Computed values

Within PBEsol, Al1 C2 Si1 Ti4 (#6) (under an applied pressure of 15 GPa) is found to have a longest distance from C to its first shell of neighbours of 2.056 Å and a change in volume of -7.821 %.

Within r2SCAN, C1 N2 Nb3 (#12) (under uniaxial strain of +3.6% in the [001] direction) is found to have a longest distance from C to its first shell of neighbours of 2.211 Å and a mean transverse strain of -1.065 %.

C1 Ge2 Si3 (#44) ((001) in-plane biaxial strain of +1.5%) was studied in PBEsol, where its longest distance from C to its first shell of neighbours equals 2.066 Å and its strain normal to the (001) plane equals -1.284 %.

Within PBEsol, C3 Ta2 W1 (#12) ((001) in-plane biaxial strain of +1%) is found to have a longest distance from C to its first shell of neighbours of 2.242 Å and a strain normal to the (001) plane of -0.766 %.

Within PBE, ordered Ta$_{0.6}$Nb$_{0.4}$C (#12) ((001) in-plane biaxial strain of -1.2%) is found to have a longest distance from C to its first shell of neighbours of 2.262 Å and a strain normal to the (001) plane of 0.675 %.

Within PBE, ordered Si$_{3.5}$Ge$_{0.5}$C$_{3}$ (#44) (under uniaxial strain of +0.8% in the [001] direction) is found to have a longest distance from C to its first shell of neighbours of 1.988 Å and a mean transverse strain of -0.227 %.

Within PBE, C6 Hf2 Ta3 W1 (#5) (under uniaxial strain of +2% in the [100] direction) is found to have a longest distance from C to its first shell of neighbours of 2.293 Å and a mean transverse strain of -0.467 %.

C1 Hf2 N1 (#5) ((001) in-plane biaxial strain of +0.75%) was studied in PBE, where its longest distance from C to its first shell of neighbours equals 2.313 Å and its strain normal to the (001) plane equals -0.423 %.

C1 N1 Nb2 (#47) (under uniaxial strain of +1.5% in the [010] direction) was studied in PBE, where its longest distance from C to its first shell of neighbours equals 2.237 Å and its mean transverse strain equals -0.379 %.

C5 Ta3 W1 Zr1 (#8) ((010) in-plane biaxial strain of -0.75%) was studied in PBEsol, where its longest distance from C to its first shell of neighbours equals 2.279 Å and its strain normal to the (010) plane equals 0.495 %.

Within PBEsol, C1 Ge1 Si1 Sn1 (#31) (under uniaxial strain of -2% in the [001] direction) is found to have a longest distance from C to its first shell of neighbours of 1.876 Å and a mean transverse strain of 0.633 %.

Within PBEsol, ordered Sn$_{0.2}$Si$_{0.8}$C (#8) (under uniaxial strain of -0.5% in the [010] direction) is found to have a longest distance from C to its first shell of neighbours of 2.152 Å and a mean transverse strain of 0.089 %.

C1 Nb4 P3 (#47) was studied in PBEsol, where its longest distance from C to its first shell of neighbours equals 2.449 Å.

C3 Si1 (#25) (under an applied pressure of 4 GPa) was studied in PBE+D3(BJ), where its longest distance from C to its first shell of neighbours equals 1.664 Å and its change in volume equals -7.954 %.

C3 Ge2 Si5 (#8) (under uniaxial strain of +3.6% in the [001] direction) was studied in PBEsol, where its longest distance from C to its first shell of neighbours equals 1.946 Å and its mean transverse strain equals -1.010 %.

TiTaC2 (C2/m) (+0.75% uniaxial strain along [001]) was studied in r2SCAN, where its longest distance from C to its first shell of neighbours equals 2.249 Å and its mean transverse strain equals -0.153 %.

Within r2SCAN, C5 Nb2 Ta1 W3 (#8) ((010) in-plane biaxial strain of +2%) is found to have a longest distance from C to its first shell of neighbours of 2.323 Å and a strain normal to the (010) plane of -1.330 %.

C3 Si2 (#74) (under an applied pressure of 9 GPa) was studied in PBEsol, where its longest distance from C to its first shell of neighbours equals 1.699 Å and its change in volume equals -3.934 %.

Within PBE, ordered Hf$_{0.5}$Ti$_{0.5}$C (#59) ((010) in-plane biaxial strain of +0.75%) is found to have a longest distance from C to its first shell of neighbours of 2.331 Å and a strain normal to the (010) plane of -0.334 %.

C1 Si7 (#38) (under uniaxial strain of -1% in the [010] direction) was studied in PBEsol, where its longest distance from C to its first shell of neighbours equals 2.116 Å and its mean transverse strain equals 0.267 %.

Within PBE, TaNb3C2N2 (Pmm2) (-2.25% biaxial strain in the (100) plane) is found to have a longest distance from C to its first shell of neighbours of 2.214 Å and a strain normal to the (100) plane of 1.573 %.

Within r2SCAN, C7 Nb1 Ta6 (#71) ((001) in-plane biaxial strain of +0.5%) is found to have a longest distance from C to its first shell of neighbours of 2.250 Å and a strain normal to the (001) plane of -0.279 %.

Within LDA, C1 Ge2 Si2 Sn1 (#44) (under uniaxial strain of +1.6% in the [010] direction) is found to have a longest distance from C to its first shell of neighbours of 1.882 Å and a mean transverse strain of -0.371 %.

C4 Nb2 Ta1 W1 (#25) ((001) in-plane biaxial strain of +4.5%) was studied in PBEsol, where its longest distance from C to its first shell of neighbours equals 2.315 Å and its strain normal to the (001) plane equals -2.896 %.

Within PBEsol, C2 V1 W1 (#25) ((001) in-plane biaxial strain of +1%) is found to have a longest distance from C to its first shell of neighbours of 2.176 Å and a strain normal to the (001) plane of -0.706 %.

Within PBE, Ta2Nb2C2TeS (Pmm2) (+3% uniaxial strain along [010]) is found to have a longest distance from C to its first shell of neighbours of 2.401 Å and a mean transverse strain of -0.939 %.

Within PBE, C2 Si1 Ti1 (#8) ((001) in-plane biaxial strain of +2.4%) is found to have a longest distance from C to its first shell of neighbours of 2.123 Å and a strain normal to the (001) plane of -1.745 %.

Within PBE, B1 C2 N1 (#25) (under uniaxial strain of +1.5% in the [010] direction) is found to have a longest distance from C to its first shell of neighbours of 1.603 Å and a mean transverse strain of -0.112 %.

C1 N3 Nb2 Ti2 (#47) (under uniaxial strain of +1% in the [010] direction) was studied in PBEsol, where its longest distance from C to its first shell of neighbours equals 2.178 Å and its mean transverse strain equals -0.150 %.

ordered Sn$_{0.5}$Si$_{4.5}$C (#8) (under uniaxial strain of -2% in the [010] direction) was studied in PBEsol, where its longest distance from C to its first shell of neighbours equals 2.180 Å and its mean transverse strain equals 0.457 %.

W4MoC5 (Cm) (at 20 GPa) was studied in r2SCAN, where its longest distance from C to its first shell of neighbours equals 2.172 Å and its change in volume equals -4.513 %.

Within r2SCAN, Ti8CN3 (C222) (+1.2% biaxial strain in the (001) plane) is found to have a longest distance from C to its first shell of neighbours of 2.095 Å and a strain normal to the (001) plane of -0.881 %.